With r2SCAN with HSE06 band edges, we obtain for a magnesium-site vacancy in tetragonal Ga$_2$MgSiAs$_4$ (I$\bar{4}$2m, tetragonal) a charge-state transition level (-1/-2) referenced to the VBM of 0.75 eV and a charge-state transition level (-1/-2) under the CBM of 0.80 eV.
With r2SCAN with HSE06 band edges, we obtain for a lanthanum dopant on an yttrium site in cubic diyttrium tricarbonate (I2$_1$3, cubic) a charge-state transition level (0/-2) referenced to the VBM of 6.45 eV, a charge-state transition level (0/-2) under the CBM of 1.28 eV, a charge-state transition level (-2/-3) referenced to the VBM of 6.95 eV and a charge-state transition level (-2/-3) under the CBM of 0.78 eV.
With r²SCAN, we obtain for interstitial F in α-quartz SiO2 (P3221) (remark: F_i can rearrange into a lower defect) a charge-state transition level (0/-1) referenced to the VBM of 1.30 eV.
With r2SCAN with HSE06 band edges, we obtain for Ge vacancy in chalcopyrite ZnGeP2 (I-42d) (remark: further charges may be stable) a charge-state transition level (-3/-4) referenced to the VBM of 1.81 eV and a charge-state transition level (-3/-4) under the CBM of 0.08 eV.
With HSE06, we obtain for a zirconium dopant on an yttrium site in monoclinic Y$_7$LaO$_{12}$ (C2/c, monoclinic) (4b site (0, 0.5, 0)) (remark: further charges may be stable) a charge-state transition level (+1/0) referenced to the VBM of 4.93 eV, a charge-state transition level (+1/0) under the CBM of 0.63 eV, a charge-state transition level (0/-1) referenced to the VBM of 5.44 eV and a charge-state transition level (0/-1) under the CBM of 0.13 eV.
Calculations on an aluminum dopant on a zinc site in wurtzite-kesterite ZnAg$_2$SiS$_4$ with r2SCAN with HSE06 band edges yield a charge-state transition level (+1/-1) referenced to the VBM of 2.74 eV and a charge-state transition level (+1/-1) under the CBM of 0.21 eV.
With r2SCAN with HSE06 band edges, we obtain for a chlorine dopant on an oxygen site in hexagonal molybdic anhydride (P6$_3$/m, hexagonal) (Wyckoff position 6h (0.01, 0.28, 0.25)) (remark: further charges may be stable) a charge-state transition level (+1/0) referenced to the VBM of 2.80 eV and a charge-state transition level (+1/0) under the CBM of 1.52 eV.
Calculations on a tin antisite on the indium site in orthorhombic SnIn$_2$O$_5$ (Cmcm, orthorhombic) with r2SCAN with HSE06 band edges yield a charge-state transition level (+1/0) referenced to the VBM of 2.89 eV and a charge-state transition level (+1/0) under the CBM of 0.03 eV.
Calculations on interstitial H in Zn2TeSe (R3m) with r2SCAN+rVV10 with HSE06 band edges yield a charge-state transition level (+1/-1) referenced to the VBM of 0.83 eV and a charge-state transition level (+1/-1) under the CBM of 0.72 eV.
With HSE06, we obtain for a germanium dopant on a boron site in tetragonal PdB$_2$O$_4$ (I$\bar{4}$2d, tetragonal) (Wyckoff 8d, x = 1.0, y = 0.25, z = 0.12) (remark: further charges may be stable) a charge-state transition level (+1/0) referenced to the VBM of 2.20 eV and a charge-state transition level (+1/0) under the CBM of 0.73 eV.
With HSE06, we obtain for a europium dopant on a cadmium site in triclinic CdCON$_2$H$_4$Cl$_2$ (P$\bar{1}$, triclinic) a charge-state transition level (+1/0) referenced to the VBM of 2.00 eV, a charge-state transition level (+1/0) under the CBM of 3.25 eV, a charge-state transition level (0/-2) referenced to the VBM of 4.83 eV and a charge-state transition level (0/-2) under the CBM of 0.43 eV.
Calculations on an interstitial hydrogen atom neighboring an yttrium dopant on a hafnium site in polar orthorhombic hafnium(IV) oxide (Pca2$_1$, orthorhombic) with r²SCAN yield a charge-state transition level (+1/0) referenced to the VBM of -0.13 eV and a charge-state transition level (0/-2) referenced to the VBM of 3.24 eV.
With r2SCAN with HSE06 band edges, we obtain for a fluorine dopant on an oxygen site in monoclinic Bi$_2$TeO$_6$ (P2$_1$/c, monoclinic) (on the 4e position, fractional coordinates 0.26, 0.78, 0.1) a charge-state transition level (+1/-1) referenced to the VBM of 3.17 eV and a charge-state transition level (+1/-1) under the CBM of 1.75 eV.
Calculations on an aluminum dopant on a zinc site in cubic ordered Cd$_{0.75}$Zn$_{0.25}$S (P$\bar{4}$3m, cubic) with HSE06 yield a charge-state transition level (+1/0) referenced to the VBM of 2.30 eV and a charge-state transition level (+1/0) under the CBM of 0.03 eV.
With r2SCAN with HSE06 band edges, we obtain for an interstitial hydrogen atom in trigonal MgSr$_2$BaSi$_2$O$_8$ (P$\bar{3}$m1, trigonal) a charge-state transition level (+1/-1) referenced to the VBM of 4.44 eV and a charge-state transition level (+1/-1) under the CBM of 2.22 eV.
Calculations on a copper-site vacancy in monoclinic Ga$_2$Cu$_2$Te$_3$S (C2, monoclinic) with HSE06 yield a charge-state transition level (0/-1) referenced to the VBM of 0.04 eV and a charge-state transition level (0/-1) under the CBM of 1.44 eV.
Calculations on a nitrogen dopant on a tellurium site in monoclinic HgCu$_2$SiTe$_2$Se$_2$ (C2, monoclinic) with r2SCAN+rVV10 with HSE06 band edges yield a charge-state transition level (0/-1) referenced to the VBM of 0.02 eV and a charge-state transition level (0/-1) under the CBM of 0.81 eV.
With HSE06, we obtain for an indium-site vacancy in tetragonal indium(II) oxide (I4/mmm, tetragonal) (remark: further charges may be stable) a charge-state transition level (+1/-1) referenced to the VBM of 0.87 eV, a charge-state transition level (+1/-1) under the CBM of 0.77 eV, a charge-state transition level (-1/-2) referenced to the VBM of 1.50 eV and a charge-state transition level (-1/-2) under the CBM of 0.13 eV.
With HSE06, we obtain for a chlorine dopant on an oxygen site in monoclinic Ho$_3$LiGe$_2$O$_8$F$_2$ (C2/c, monoclinic) (8f site, fractional coordinates 0.16, 0.43, 0.37) (remark: 4f levels left out) a charge-state transition level (+1/-1) referenced to the VBM of 4.17 eV and a charge-state transition level (+1/-1) under the CBM of 2.01 eV.
With HSE06, we obtain for a chlorine-site vacancy in monoclinic MoErO$_4$Cl (C2/m, monoclinic) (remark: further charges may be stable; 4f levels left out) a charge-state transition level (+1/0) referenced to the VBM of 3.10 eV and a charge-state transition level (+1/0) under the CBM of 0.66 eV.
With r2SCAN with HSE06 band edges, we obtain for a phosphorus antisite on the gallium site in chalcopyrite GaAs$_{0.5}$P$_{0.5}$ a charge-state transition level (-1/-2) referenced to the VBM of 1.88 eV and a charge-state transition level (-1/-2) under the CBM of 0.17 eV.
With HSE06, we obtain for an interstitial hydrogen atom in tetragonal BeMgSi$_2$P$_4$ (I$\bar{4}$, tetragonal) a charge-state transition level (+1/-1) referenced to the VBM of 1.52 eV and a charge-state transition level (+1/-1) under the CBM of 0.46 eV.
With HSE06, we obtain for a germanium antisite on the magnesium site in clinoenstatite-type magnesium metagermanate (on the 4e position, fractional coordinates 0, 0.09, 0.25) (remark: further charges may be stable) a charge-state transition level (+2/0) referenced to the VBM of 3.37 eV and a charge-state transition level (+2/0) under the CBM of 1.22 eV.
Calculations on a silver-site vacancy in monoclinic HgAg$_4$Ge$_2$S$_7$ (Cc, monoclinic) (Wyckoff site 4a, x = 0.21, y = 0.31, z = 0.07) with HSE06 yield a charge-state transition level (+1/-1) referenced to the VBM of 0.49 eV and a charge-state transition level (+1/-1) under the CBM of 1.13 eV.
With r2SCAN with HSE06 band edges, we obtain for a sulfur dopant on a phosphorus site in monoclinic LaSiP$_3$ (P2$_1$/c, monoclinic) (on the 4e position, fractional coordinates 0.32, 0.71, 0.74) a charge-state transition level (+1/0) referenced to the VBM of 1.25 eV and a charge-state transition level (+1/0) under the CBM of 0.02 eV.
Calculations on an interstitial hydrogen atom neighboring substitutional bismuth in diamond cubic elemental silicon (Fd$\bar{3}$m, cubic) with HSE06 (remark: at or just beyond a band edge in HSE06) yield a charge-state transition level (+2/0) referenced to the VBM of -0.07 eV and a charge-state transition level (+2/0) under the CBM of 1.21 eV.
Calculations on an oxygen-site vacancy in monoclinic HfAs$_8$O$_{18}$ (C2/c, monoclinic) (8f site, fractional coordinates 0.05, 0.46, 0.15) with r2SCAN with HSE06 band edges (remark: further charges may be stable; From another starting structure this defect rearranged the whole cell, so a lower form exists, its energies are upper limits, and its levels may be wrong) yield a charge-state transition level (+2/0) referenced to the VBM of 1.21 eV and a charge-state transition level (+2/0) under the CBM of 3.94 eV.
With r2SCAN with HSE06 band edges, we obtain for a magnesium antisite on the copper site in tetragonal AlMg$_2$CuSe$_4$ (I$\bar{4}$2m, tetragonal) a charge-state transition level (+1/0) referenced to the VBM of 2.67 eV and a charge-state transition level (+1/0) under the CBM of 0.05 eV.
With HSE06, we obtain for an interstitial ruthenium atom in B-ditantalum pentoxide (remark: further charges may be stable) a charge-state transition level (+4/+3) referenced to the VBM of 1.73 eV, a charge-state transition level (+4/+3) under the CBM of 2.97 eV, a charge-state transition level (+3/+2) referenced to the VBM of 2.13 eV, a charge-state transition level (+3/+2) under the CBM of 2.57 eV, a charge-state transition level (+2/0) referenced to the VBM of 4.08 eV and a charge-state transition level (+2/0) under the CBM of 0.63 eV.
Calculations on an interstitial hydrogen atom in monoclinic ordered Sc$_2$Se$_{0.5}$S$_{2.5}$ (C2/m, monoclinic) with DD-RSH-CAM yield a charge-state transition level (+1/0) referenced to the VBM of 1.26 eV and a charge-state transition level (+1/0) under the CBM of 0.02 eV.
Calculations on a germanium antisite on the tellurium site in rhombohedral germanium(II) telluride with r2SCAN+rVV10 with HSE06 band edges (remark: further charges may be stable) yield a charge-state transition level (0/-1) referenced to the VBM of 0.00 eV, a charge-state transition level (0/-1) under the CBM of 0.72 eV, a charge-state transition level (-1/-2) referenced to the VBM of 0.00 eV and a charge-state transition level (-1/-2) under the CBM of 0.72 eV.
Calculations on a native oxygen interstitial in andalusite (Al$_2$SiO$_5$) with r2SCAN with HSE06 band edges yield a charge-state transition level (-1/-2) referenced to the VBM of 3.91 eV and a charge-state transition level (-1/-2) under the CBM of 2.91 eV.